Simulation summary

We ran r2SCAN+U on CaLaFeVO6 [P1] and found that its NN V–O separation is 1.86 Å, its NN Fe–O separation is 1.96 Å, its NN Ca–O separation is 2.38 Å and its NN La–O separation is 2.41 Å.
We ran r²SCAN on NiRh2Al3 [P4/mmm] and found that its NN Ni–Al separation is 2.50 Å and its NN Rh–Al separation is 2.57 Å.
We ran r2SCAN+U+rVV10 on Ca2PbVCl8 [P2/m] and found that its NN V–Cl separation is 2.51 Å, its NN Ca–Cl separation is 2.73 Å and its NN Pb–Cl separation is 2.83 Å.
When La5Ir2AuIn2 [P4/mbm] is calculated with r²SCAN, the NN La–Ir separation is 2.82 Å, the NN Ir–In separation is 3.04 Å and the NN La–Au separation is 3.26 Å.
When La4Zn2Ga [R-3m] is calculated with r²SCAN, the NN La–Zn separation is 3.15 Å and the NN La–Ga separation is 3.26 Å.
We ran r2SCAN+rVV10 on C18H22N2O6 [C2] and found that its NN C–H separation is 1.08 Å, its NN C–O separation is 1.21 Å and its NN C–N separation is 1.34 Å.
When LaRh5SbP2 [P4/mmm] is calculated with r²SCAN, the NN Rh–P separation is 2.27 Å, the NN Rh–Sb separation is 2.66 Å and the NN La–Rh separation is 2.85 Å.
We ran r²SCAN on Rb2TlSbO4 [I-4] and found that its NN Sb–O separation is 1.89 Å, its NN Tl–O separation is 2.63 Å and its NN Rb–O separation is 2.75 Å.
We ran r²SCAN on RhO(OH) [Pmn21] and found that its NN O–H separation is 1.07 Å and its NN Rh–O separation is 2.03 Å.
When Y2AuGa8 [P4/mmm] is calculated with r²SCAN, the NN Au–Ga separation is 2.63 Å, the smallest gallium–gallium separation d_min is 2.91 Å and the NN Y–Ga separation is 2.98 Å.
We ran r2SCAN+rVV10 on Cs2AuF [Pnma] and found that its NN Cs–F separation is 2.75 Å and its NN Au–F separation is 3.57 Å.
When Sr2NiCu6Zn [C2/m] is calculated with r²SCAN, the smallest copper–copper separation d_min is 2.40 Å, the NN Ni–Cu separation is 2.41 Å, the NN Cu–Zn separation is 2.45 Å and the NN Sr–Cu separation is 3.05 Å.
When K2CoSi3O8 [P1] is calculated with r2SCAN+U, the NN Si–O separation is 1.58 Å, the NN Co–O separation is 1.96 Å and the NN K–O separation is 2.61 Å.
When CoPt [Pmma] is calculated with r²SCAN, the NN Co–Pt separation is 2.61 Å.
When SrCaCdBiAs [Cmc21] is calculated with r2SCAN+rVV10, the NN Cd–As separation is 2.77 Å, the NN Cd–Bi separation is 2.87 Å, the NN Ca–As separation is 3.08 Å and the NN Sr–As separation is 3.27 Å.
When SrAu4Al [Cmcm] is calculated with r²SCAN, the NN Au–Al separation is 2.52 Å, the smallest gold–gold separation d_min is 2.77 Å and the NN Sr–Au separation is 3.11 Å.
We ran r²SCAN on Cs3PrAc2O6 [C2/m] and found that its NN Pr–O separation is 2.47 Å, its NN Ac–O separation is 2.55 Å and its NN Cs–O separation is 3.13 Å.
We ran r2SCAN+rVV10 on Rb2CuAuS2 [C2/m] and found that its NN Cu–S separation is 2.15 Å, its NN Au–S separation is 2.34 Å and its NN Rb–S separation is 3.29 Å.
We ran r²SCAN on LiAc2IrO6 [P21/c] and found that its NN Ir–O separation is 1.95 Å, its NN Li–O separation is 2.06 Å and its NN Ac–O separation is 2.55 Å.
We ran r2SCAN+U on kröhnkite-type Na2Fe(SO4)2·2H2O and found that its NN H–O separation is 0.98 Å, its NN S–O separation is 1.46 Å, its NN Fe–O separation is 2.09 Å and its NN Na–O separation is 2.33 Å.
We ran r²SCAN on TiGaAl2 [I4/mmm] and found that its smallest aluminum–aluminum separation d_min is 2.68 Å and its NN Ti–Ga separation is 2.68 Å.
We ran r2SCAN+rVV10 on Ni2VTe3 [P21/m] and found that its smallest nickel–nickel separation d_min is 2.47 Å, its NN Ni–Te separation is 2.49 Å and its NN Ni–V separation is 2.56 Å.
When Cs3Ag2LaF9 [P-3m1] is calculated with r²SCAN, the NN Ag–F separation is 2.27 Å, the NN La–F separation is 2.31 Å and the NN Cs–F separation is 3.06 Å.
When Co3SnB [Pm-3m] is calculated with r²SCAN, the NN Co–B separation is 1.93 Å and the NN Co–Sn separation is 2.73 Å.
We ran r²SCAN on SrAg2Sn2 [I4/mmm] and found that its NN Ag–Sn separation is 2.79 Å and its NN Sr–Sn separation is 3.61 Å.
We ran r²SCAN on SrRh2F11 [I4/mcm] and found that its NN Rh–F separation is 1.83 Å and its NN Sr–F separation is 2.52 Å.
We ran r2SCAN+rVV10 on KIn5Cl6 [C2/m] and found that its NN In–Cl separation is 2.90 Å and its NN K–Cl separation is 2.98 Å.
We ran r²SCAN on V2MoCr2 [R-3m] and found that its smallest chromium–chromium separation d_min is 2.47 Å, its NN V–Cr separation is 2.54 Å and its NN V–Mo separation is 2.58 Å.
When CsNaHfF6 [P-31c] is calculated with r²SCAN, the NN Hf–F separation is 2.01 Å, the NN Na–F separation is 2.30 Å and the NN Cs–F separation is 3.02 Å.
We ran r²SCAN on Rb3Ga2F9 [P63/mmc] and found that its NN Ga–F separation is 1.82 Å and its NN Rb–F separation is 2.98 Å.
When La4Rh2Ir [Fdd2] is calculated with r²SCAN, the NN La–Rh separation is 2.84 Å and the NN La–Ir separation is 2.87 Å.
When LiAgNpO5 [C2/c] is calculated with r²SCAN, the NN Np–O separation is 1.85 Å, the NN Li–O separation is 1.92 Å and the NN Ag–O separation is 2.07 Å.